Relaxed structures from a DFT study of these cases:
- a Si dangling bond (backed by three N) with P in place of the Si near the interface of Si3N4 on the polar faces of GaN
- a Si dangling bond (backed by three N) near the interface of Si3N4 on the polar faces of GaN

They can include metastable forms and reference structures, such as a clean host or a free molecule. Learned potentials proposed many of the starting structures, and made any amorphous part.

A periodic cell (Ga75H20N146PSi49, charge -2), relaxed in HSE06:
291
Lattice="11.4786 0 0 -0.4415 11.4701 0 -0.2932 -0.2245 23.9293" pbc="T T T"
H 7.328 10.231 0.017
N 10.166 1.218 0.423
N 0.073 6.621 0.581
N 9.2 4.403 0.702
N 4.324 11.069 0.747
N 3.863 2.707 0.8
N 0.781 3.558 0.822
N 6.144 4.979 0.814
N 2.188 8.845 0.838
N 10.558 9.621 0.807
N 1.699 0.42 0.868
N 7.006 1.968 0.876
N 3.08 5.767 0.904
N 5.283 8.071 0.911
N 8.317 7.339 0.964
N 7.434 10.389 1.009
Ga 8.76 2.485 1.224
Ga 0.411 1.672 1.325
Ga 9.245 10.959 1.303
Ga 6.54 0.253 1.403
Ga 3.404 0.894 1.403
Ga 5.692 3.168 1.403
Ga 2.604 4.058 1.437
Ga 10.975 4.865 1.41
Ga 4.775 6.256 1.428
Ga 1.808 7.022 1.381
Ga 10.158 7.825 1.354
Ga 0.855 10.167 1.376
Ga 7.859 5.538 1.483
Ga 3.936 9.339 1.482
Ga 7.014 8.611 1.567
N 0.363 1.732 3.323
N 8.815 2.497 3.271
N 10.981 4.822 3.34
N 10.115 7.834 3.324
N 9.23 10.929 3.299
N 6.542 0.178 3.386
N 3.49 0.938 3.38
N 5.656 3.254 3.379
N 2.581 3.986 3.396
N 7.887 5.537 3.405
N 4.826 6.311 3.403
N 1.706 7.081 3.368
N 3.92 9.356 3.41
N 0.825 10.109 3.362
N 7.013 8.602 3.474
Ga 7.023 1.982 3.921
Ga 1.696 0.443 3.953
Ga 10.103 1.228 3.98
Ga 3.908 2.719 4.016
Ga 0.814 3.496 3.982
Ga 9.226 4.252 3.979
Ga 6.109 5.016 4.022
Ga 3.034 5.789 3.972
Ga -0.041 6.589 4.014
Ga 8.361 7.324 4.021
Ga 2.134 8.855 4.018
Ga 10.539 9.638 3.967
Ga 7.464 10.422 3.997
Ga 4.355 11.152 4.038
Ga 5.237 8.078 4.058
N 1.693 0.446 5.943
N 7.011 1.975 5.915
N 0.815 3.498 5.944
N 9.221 4.263 5.935
N 3.025 5.791 5.945
N 10.532 9.636 5.932
N 10.098 1.211 5.951
N 3.903 2.729 5.972
N 6.117 5.022 5.966
N -0.061 6.571 5.964
N 8.347 7.335 5.964
N 5.229 8.086 5.994
N 2.135 8.865 5.969
N 7.458 10.404 5.954
N 4.346 11.15 5.989
Ga 6.562 0.2 6.586
Ga 3.448 0.953 6.611
Ga 0.386 1.719 6.609
Ga 8.764 2.478 6.572
Ga 5.676 3.228 6.578
Ga 2.58 4.01 6.593
Ga 10.986 4.775 6.583
Ga 7.887 5.54 6.558
Ga 4.785 6.288 6.595
Ga 1.718 7.074 6.588
Ga 10.109 7.868 6.597
Ga 7.006 8.617 6.573
Ga 3.897 9.364 6.607
Ga 0.812 10.143 6.608
Ga 9.219 10.9 6.602
N 6.544 0.183 8.55
N 8.755 2.483 8.527
N 5.661 3.225 8.532
N 10.993 4.778 8.533
N 7.876 5.553 8.494
N 4.783 6.277 8.542
N 1.717 7.078 8.531
N 10.109 7.894 8.546
N 6.992 8.619 8.516
N 3.888 9.348 8.546
N 3.443 0.955 8.569
N 0.387 1.717 8.583
N 2.575 4.007 8.552
N 0.812 10.136 8.581
N 9.211 10.895 8.562
Ga 9.205 4.289 9.114
Ga -0.055 6.588 9.133
Ga 8.331 7.344 9.11
Ga 5.228 8.071 9.135
Ga 10.085 1.213 9.183
Ga 6.986 1.968 9.177
Ga 3.893 2.74 9.216
Ga 0.831 3.502 9.236
Ga 6.123 5.003 9.151
Ga 3.009 5.787 9.2
Ga 2.129 8.851 9.22
Ga 7.439 10.389 9.187
Ga 4.316 11.131 9.174
Ga 1.702 0.429 9.274
Ga 10.543 9.67 9.284
N 9.195 4.33 11.031
N -0.065 6.619 11.047
N 8.337 7.367 11.018
N 10.057 1.224 11.117
N 6.978 1.952 11.138
N 6.132 4.969 11.099
N 2.994 5.788 11.143
N 5.232 8.033 11.066
N 4.271 11.08 11.107
N 1.703 0.411 11.244
N 3.885 2.748 11.17
N 0.82 3.515 11.226
N 2.136 8.825 11.175
N 7.418 10.385 11.154
N 10.544 9.731 11.311
Ga 6.465 0.152 11.72
Ga 8.765 2.548 11.669
Ga 10.953 4.854 11.654
Ga 7.865 5.611 11.701
Ga 4.789 6.236 11.706
Ga 10.084 7.88 11.723
Ga 6.987 8.57 11.694
Ga 0.343 1.698 11.84
Ga 5.656 3.204 11.783
Ga 1.664 7.042 11.817
Ga 3.923 9.269 11.754
Ga 3.472 0.947 11.86
Ga 2.589 4.041 11.939
Ga 9.116 10.991 11.878
Ga 0.918 10.094 12.02
H 3.661 1.078 13.433
H 0.218 1.514 13.383
N 6.103 0.027 13.55
N 8.941 2.932 13.499
N 10.791 5.179 13.581
N 8.076 5.756 13.602
N 4.988 6.078 13.595
N 9.985 7.791 13.606
N 6.964 8.24 13.566
N 1.38 7.131 13.726
N 4.043 8.668 13.731
N 2.902 4.269 13.818
N 9.027 -0.01 13.925
N 5.551 3.121 13.872
H -0.031 4.516 14.022
N 1.541 9.818 13.965
H 6.514 3.391 14.095
Si 9.142 4.551 14.053
Si 8.389 7.398 14.137
H 4.254 9.593 14.131
Si 5.482 7.585 14.193
Si -0.234 6.822 14.27
Si 4.51 4.635 14.37
H 0.412 2.661 14.51
Si 2.36 8.336 14.481
H 9.321 10.979 14.491
Si 5.617 1.336 14.617
Si 6.961 11.18 14.621
Si 8.841 1.733 14.705
N 0.515 3.407 15.196
N 7.271 1.375 15.279
Si 2.143 3.904 15.314
Si 0.901 10.615 15.276
N 1.537 0.822 15.53
N 9.166 4.29 15.695
N 10.681 10.673 15.692
N 8.47 7.881 15.813
N 4.656 0.46 15.898
N 10.095 1.833 15.891
N 3.362 2.755 15.869
N 5.687 7.634 15.895
N 6.568 10.147 15.888
N -0.403 6.794 16.006
N 4.665 4.84 16.081
Si 10.552 3.468 16.204
N 2.779 8.038 16.15
Si -0.093 0.834 16.287
Si 3.034 1.194 16.319
H 8.571 4.805 16.372
Si 7.041 8.573 16.436
N 1.887 5.23 16.459
Si 9.792 7.608 16.888
Si 4.361 7.908 16.886
N 1.29 10.053 16.911
Si 5.273 10.838 16.913
Si 4.556 3.347 17.004
H 6.471 2.095 17.104
Si 3.405 5.384 17.212
Si 0.407 5.745 17.198
Si -0.366 10.244 17.328
N 4.234 9.555 17.485
Si 2.504 9.156 17.597
N 5.688 2.327 17.716
N 10.964 4.215 17.652
N 10.302 8.944 17.935
N -0.16 0.389 18.007
N 2.635 1.388 17.967
N 6.845 0.039 18.141
P 7.739 5.744 18.099
N 9.3 6.502 18.065
N 4.006 6.701 18.073
N 7.155 8.741 18.137
N 3.546 4.025 18.227
H 2.116 0.645 18.406
N 0.464 6.751 18.622
Si 7.376 10.305 18.885
Si 2.768 2.756 19.011
Si 9.919 3.942 19.094
Si 5.964 1.188 19.153
N 9.515 2.266 19.193
N 2.091 8.831 19.311
Si 10.315 0.75 19.417
N 8.289 4.666 19.373
Si 10.383 6.509 19.402
H 8.54 2.26 19.54
N 8.984 10.707 19.481
Si 10.099 9.329 19.643
Si 6.628 7.892 19.664
Si 4.243 6.282 19.794
N 4.96 -0.177 19.903
Si 1.524 7.272 19.914
N 1.347 3.051 19.97
N 10.861 4.988 20.112
N 3.927 2.342 20.174
N 5.443 4.979 20.24
N 2.504 5.878 20.221
N 4.928 7.886 20.182
N 9.792 7.822 20.336
N 6.708 9.642 20.32
N 6.551 2.192 20.377
N 2.191 0.33 20.499
Si 1.095 4.675 20.581
Si 7.168 5.242 20.573
N -0.003 9.905 20.565
Si 1.758 10.062 20.569
Si 5.271 3.246 20.734
Si 3.847 0.743 20.758
Si 4.851 9.647 20.752
N 7.372 6.914 20.892
Si 1.167 1.608 21.038
N 11.015 0.968 21.13
H -0.362 10.714 21.085
H 0.135 8.255 21.525
N 0.674 7.391 21.562
H 7.614 1.038 21.685
Si 8.748 7.536 21.67
N 3.157 9.805 21.668
Si 7.308 10.169 21.892
N 8.35 0.395 22.043
N 7.371 4.511 22.212
N 0.792 4.843 22.314
N 4.715 3.518 22.413
N 5.566 10.111 22.372
N 4.09 0.883 22.456
Si 9.794 1.295 22.462
N 1.713 2.309 22.529
N 10.125 3.067 22.537
N 9.6 6.106 22.463
N 8.418 9.007 22.451
H 5.327 6.1 22.67
Si -0.128 6.251 22.661
Si 8.984 4.459 22.854
Si 4.073 10.773 22.899
Si 3.51 2.39 22.981
Si 0.406 3.357 23.019
Si 5.784 4.729 22.984
H 1.954 8.619 23.747
H 10.115 9.383 23.719
H 5.033 7.894 23.822
H 7.955 7.208 23.883

A periodic cell (Ga75H20N146PSi49, charge +2), relaxed in HSE06:
291
Lattice="11.4786 0 0 -0.4415 11.4701 0 -0.2932 -0.2245 23.9293" pbc="T T T"
H 7.228 10.297 0.016
N 10.137 1.233 0.439
N 0.003 6.644 0.546
N 9.154 4.409 0.67
N 1.667 0.434 0.834
N 6.969 1.962 0.796
N 0.735 3.561 0.84
N 6.109 4.979 0.787
N 2.148 8.86 0.846
N 10.521 9.641 0.796
N 4.287 11.086 0.776
N 3.804 2.706 0.857
N 3.033 5.778 0.879
N 8.287 7.357 0.931
N 5.246 8.076 0.908
N 7.402 10.398 1.002
Ga 8.707 2.499 1.272
Ga 9.212 10.971 1.337
Ga 0.387 1.673 1.379
Ga 5.67 3.163 1.43
Ga 10.923 4.869 1.429
Ga 4.724 6.265 1.447
Ga 1.769 7.035 1.393
Ga 10.11 7.854 1.379
Ga 0.826 10.189 1.41
Ga 6.517 0.27 1.462
Ga 3.349 0.892 1.476
Ga 2.561 4.091 1.489
Ga 7.824 5.564 1.478
Ga 3.9 9.337 1.509
Ga 6.977 8.614 1.577
N 0.342 1.741 3.342
N 8.783 2.507 3.271
N 10.951 4.834 3.339
N 10.092 7.849 3.323
N 9.206 10.94 3.303
N 6.522 0.195 3.405
N 3.46 0.944 3.414
N 5.64 3.257 3.378
N 2.554 4.003 3.419
N 7.863 5.55 3.387
N 4.8 6.316 3.402
N 1.677 7.091 3.363
N 3.898 9.365 3.421
N 0.802 10.127 3.372
N 6.991 8.613 3.472
Ga 1.669 0.451 4.008
Ga 10.078 1.238 4.004
Ga 6.999 1.994 3.974
Ga 3.887 2.732 4.041
Ga 0.788 3.509 4.011
Ga 9.197 4.269 3.996
Ga 6.089 5.028 4.035
Ga 3.009 5.807 4.004
Ga -0.066 6.602 4.03
Ga 8.337 7.335 4.034
Ga 2.11 8.865 4.037
Ga 10.519 9.65 3.993
Ga 7.443 10.427 4.022
Ga 5.217 8.084 4.074
Ga 4.333 11.156 4.07
N 7.003 1.986 5.938
N 9.209 4.274 5.941
N 10.523 9.648 5.946
N 1.681 0.458 5.971
N 10.087 1.224 5.961
N 3.896 2.742 5.986
N 0.801 3.511 5.961
N 6.11 5.032 5.971
N 3.015 5.805 5.959
N -0.074 6.582 5.971
N 8.337 7.343 5.968
N 5.222 8.096 6.002
N 2.124 8.876 5.979
N 7.449 10.413 5.968
N 4.339 11.159 6.008
Ga 6.556 0.208 6.609
Ga 3.442 0.964 6.629
Ga 0.374 1.732 6.632
Ga 8.758 2.493 6.594
Ga 5.669 3.243 6.6
Ga 2.571 4.023 6.607
Ga 10.973 4.789 6.602
Ga 7.879 5.552 6.575
Ga 4.779 6.3 6.609
Ga 1.706 7.086 6.602
Ga 10.096 7.878 6.611
Ga 6.999 8.624 6.588
Ga 3.89 9.371 6.623
Ga 0.804 10.152 6.63
Ga 9.211 10.913 6.619
N 8.762 2.497 8.544
N 5.672 3.235 8.55
N 7.883 5.565 8.511
N 1.717 7.089 8.543
N 7 8.626 8.532
N 6.551 0.193 8.57
N 3.449 0.964 8.583
N 0.392 1.728 8.605
N 2.58 4.019 8.564
N 10.993 4.791 8.554
N 4.791 6.289 8.555
N 10.108 7.904 8.56
N 3.895 9.356 8.562
N 0.819 10.15 8.601
N 9.217 10.911 8.579
Ga 9.206 4.299 9.135
Ga -0.053 6.603 9.142
Ga 8.335 7.352 9.131
Ga 5.238 8.081 9.146
Ga 10.089 1.23 9.198
Ga 6.999 1.977 9.191
Ga 3.902 2.749 9.21
Ga 0.837 3.515 9.242
Ga 6.131 5.017 9.158
Ga 3.016 5.802 9.198
Ga 2.136 8.858 9.222
Ga 7.447 10.396 9.19
Ga 4.324 11.141 9.179
Ga 1.712 0.444 9.284
Ga 10.548 9.679 9.281
N 10.075 1.247 11.142
N 9.206 4.335 11.063
N 6.151 4.982 11.112
N 3.015 5.807 11.147
N -0.054 6.639 11.066
N 8.349 7.371 11.052
N 5.257 8.045 11.088
N 4.292 11.09 11.121
N 7.009 1.957 11.163
N 3.911 2.753 11.168
N 0.841 3.531 11.244
N 2.153 8.832 11.185
N 7.443 10.39 11.165
N 1.736 0.431 11.277
N 10.563 9.742 11.321
Ga 10.969 4.868 11.639
Ga 6.492 0.152 11.713
Ga 8.786 2.562 11.709
Ga 7.879 5.613 11.72
Ga 4.808 6.248 11.702
Ga 10.095 7.9 11.729
Ga 7.008 8.587 11.709
Ga 3.939 9.278 11.739
Ga 0.364 1.715 11.845
Ga 5.682 3.214 11.759
Ga 1.683 7.051 11.811
Ga 9.141 11.002 11.849
Ga 3.513 0.965 11.85
Ga 2.626 4.053 11.9
Ga 0.936 10.107 11.991
H 0.217 1.511 13.39
H 3.855 1.147 13.458
N 6.124 -0.013 13.55
N 8.966 2.952 13.572
N 10.806 5.206 13.579
N 5.045 6.09 13.603
N 9.992 7.819 13.638
N 6.993 8.277 13.613
N 8.091 5.756 13.651
N 1.403 7.126 13.749
N 3.019 4.26 13.773
N 4.066 8.665 13.75
N 5.615 3.12 13.861
N 9.037 0.01 13.954
H 0.01 4.548 13.978
N 1.581 9.808 13.962
H 6.591 3.351 14.077
Si 9.18 4.571 14.091
Si 8.401 7.395 14.138
H 4.276 9.604 14.118
Si -0.221 6.836 14.24
Si 5.502 7.599 14.187
Si 4.615 4.626 14.34
H 0.519 2.661 14.374
Si 5.593 1.323 14.543
Si 2.394 8.334 14.473
H 9.332 10.969 14.482
Si 6.974 11.188 14.622
Si 8.85 1.717 14.729
N 0.617 3.398 15.08
Si 2.231 3.914 15.22
Si 0.902 10.576 15.25
N 7.26 1.372 15.29
N 1.525 0.782 15.518
N 10.675 10.618 15.675
N 3.377 2.727 15.842
N 9.304 4.332 15.764
N 4.658 0.45 15.9
N 10.143 1.846 15.925
N 5.695 7.632 15.91
N 8.461 7.814 15.867
N 6.6 10.174 15.931
N -0.388 6.776 16.018
Si 10.716 3.459 16.119
N 4.774 4.793 16.089
N 2.814 8.053 16.181
Si -0.092 0.772 16.275
Si 3.03 1.163 16.26
N 2.055 5.308 16.321
H 9.09 5.073 16.409
Si 7.034 8.584 16.407
Si 9.799 7.565 16.875
Si 4.384 7.934 16.899
N 1.278 10.007 16.901
Si 5.273 10.866 16.901
H 6.406 2.015 17.044
Si 4.551 3.308 16.964
Si 0.618 5.804 17.077
Si 3.521 5.382 17.17
Si -0.372 10.156 17.285
N -0.144 4.213 17.52
N 4.259 9.577 17.544
Si 2.523 9.17 17.585
N 5.696 2.331 17.714
N 2.596 1.343 17.922
N 10.279 8.87 17.933
N -0.153 0.261 18.005
N 9.352 6.356 18.113
N 4.099 6.685 18.105
N 7.09 8.749 18.134
N 6.849 0.115 18.171
N 3.499 3.989 18.186
H 2.084 0.585 18.348
H 9.155 2.454 18.43
N 0.628 6.775 18.539
Si 2.643 2.73 18.89
Si 7.365 10.358 18.854
Si 5.917 1.272 19.134
N 9.906 2.3 19.094
Si 11.046 3.586 19.07
P 8.155 5.923 19.053
N 8.006 4.422 19.221
N 2.117 8.85 19.331
Si 10.373 0.66 19.412
Si 10.651 6.481 19.374
N 8.966 10.658 19.491
Si 10.092 9.278 19.624
Si 6.46 8.158 19.659
Si 4.257 6.302 19.831
N 4.939 -0.006 19.936
N 1.124 3.055 19.863
Si 1.601 7.294 19.926
N -0.436 4.98 20.061
N 5.296 4.926 20.246
N 7.483 6.851 20.175
N 3.556 2.372 20.258
N 2.556 5.883 20.291
N 9.882 7.726 20.279
N 4.894 7.927 20.277
N 6.616 9.762 20.289
N 6.224 2.507 20.366
N 2.098 0.296 20.495
Si 6.891 4.086 20.463
N -0.048 9.849 20.59
Si 1.704 10.048 20.576
Si 1.205 4.76 20.729
Si 3.721 0.755 20.809
Si 4.736 3.382 20.803
Si 4.758 9.778 20.791
N 10.957 0.902 21.147
Si 1.09 1.538 21.089
H -0.415 10.651 21.116
N 0.673 7.349 21.525
Si 8.75 7.384 21.514
H 0.139 8.217 21.484
N 3.129 9.9 21.652
Si 7.229 10.114 21.895
N 8.34 0.286 22.143
N 7.313 4.334 22.155
N 9.542 6.008 22.329
N 8.173 8.743 22.265
N 0.78 4.844 22.387
N 5.512 10.172 22.374
N 4.032 0.939 22.478
Si 9.778 1.25 22.533
N 1.637 2.329 22.499
N 10.099 3.034 22.506
N 4.453 3.651 22.465
H 7.55 0.8 22.554
H 5.44 6.123 22.594
Si -0.172 6.246 22.691
Si 8.928 4.377 22.835
Si 5.733 4.729 22.984
Si 4.035 10.838 22.968
Si 3.391 2.399 23.078
Si 0.338 3.346 23.061
H 10.183 9.411 23.707
H 4.986 7.892 23.82
H 1.914 8.637 23.757
H 7.929 7.269 23.854
